Calculated properties

We ran DFT (r2SCAN) on Sr2Fe3O3S2 (Pbam, no. 55) (at 300 K) and found that its median free path (heat carriers) is 4.7 nm, its median speed (heat carriers) is 2.6 km/s and its median lifetime (heat carriers) is 1.6 ps.
When Pt4Si (P4/nmm, no. 129) is calculated with DFT (r2SCAN), the plasma energy (a) is 6.0 eV and the plasma energy (c) is 4.3 eV.
When BiInSe3 (Cmc2_1, no. 36) is calculated with HSE06 + SOC, the undoped conductivity over relaxation time (600 K) is 5.5e-05 ×10¹⁸ per Ω m s and the undoped conductivity over relaxation time (900 K) is 0.0048 ×10¹⁸ per Ω m s.
We ran r2SCAN+rVV10 on monoclinic GaTe (at 300 K) and found that its frequency below which heat is carried (50%) is 34 cm-1 and its frequency below which heat is carried (90%) is 74 cm-1.
We ran r2SCAN + SOC on SrCa2Te3 (P-3m1, no. 164) and found that its undoped Seebeck coefficient (900 K) is -258 μV/K.
When InSiTe3 (P-31m, no. 162) is calculated with r2SCAN and r2SCAN+rVV10, the static dielectric constant is 17.2.
We ran DFT (r2SCAN) on Zn2SnGeN4 (Pmn2_1, no. 31) and found that its elastic constant (C11) is 311 GPa, its elastic constant (C12) is 118 GPa, its elastic constant (C13) is 89.2 GPa, its elastic constant (C22) is 283 GPa, its elastic constant (C23) is 93.4 GPa and its elastic constant (C33) is 329 GPa.
We ran HSE06 + SOC on hole-type charge carriers in Ag2HgSnTe2S2 (C2, no. 5) and found that its Seebeck coefficient at 600 K (doping 1e+18 per cm³) is 565 μV/K, its Seebeck coefficient at 600 K (doping 1e+19 per cm³) is 383 μV/K, its Seebeck coefficient at 600 K (doping 1e+20 per cm³) is 220 μV/K and its Seebeck coefficient at 600 K (doping 1e+21 per cm³) is 105 μV/K.